tetragonal (P42/nmc) Hf0.5Zr0.5O2 with Sc on 12.5% of the cation sites and W on 6.25% of the cation sites, stress-free, one quasi-random Hf13Zr13Sc4W2O64 cell; r2SCAN+rVV10 (remark: the tetragonal cell is distorted, and is tetragonal only on average); effective coordination number of W: 5.2; mean bond length of W: 1.880 Å; effective coordination number of O: 3.1; mean bond length of O: 2.102 Å